crystal & symmetry & case & functional & result & experimental value \\
\hline
Ga4Al2BP7 & R3m & - & r2SCAN+rVV10 & calculated largest spacing between adjacent energy levels near the Fermi level 0.939 eV; calculated energy separation between the highest filled and lowest empty states 0.939 eV & - \\
Ge2Si5 & #119 & Sn dopant on a Ge site (site 2 of 2), 12.5% Sn & GW (G₀W₀@r2SCAN) & calculated largest spacing between adjacent energy levels near the Fermi level 0.821 eV; calculated energy separation between the highest filled and lowest empty states 0.821 eV & - \\
CaMnF6 & Fm-3m & - & HSE06 & calculated largest spacing between adjacent energy levels near the Fermi level 5.390 eV; calculated energy separation between the highest filled and lowest empty states 5.390 eV; largest single-site spin moment (m_max) 2.861 μB & - \\
β′-MoO3 & #14 & - & DD-r2SCANH & calculated largest spacing between adjacent energy levels near the Fermi level 3.272 eV; calculated energy separation between the highest filled and lowest empty states 3.272 eV & MoO3 (Pnma): band gap 2.9 eV (direct) \\
TlScK2Cl6 & #146 & - & LDA & calculated largest spacing between adjacent energy levels near the Fermi level 3.381 eV; calculated energy separation between the highest filled and lowest empty states 3.381 eV & - \\
ordered Ba0.75Ca0.25Te & #13 & - & HSE12s+SOC & calculated largest spacing between adjacent energy levels near the Fermi level 1.951 eV; calculated energy separation between the highest filled and lowest empty states 1.951 eV & - \\
CuBaSb & #194 & Te dopant on a Sb site, 1 in 8 & HSE06 & calculated largest spacing between adjacent energy levels near the Fermi level 0.304 eV; calculated energy separation between the highest filled and lowest empty states 0.000 eV & - \\
GaIn2Sc3N6 & #164 & neutral O interstitial, 36-atom cell & HSE06 & calculated largest spacing between adjacent energy levels near the Fermi level 1.506 eV; calculated energy separation between the highest filled and lowest empty states 1.506 eV & - \\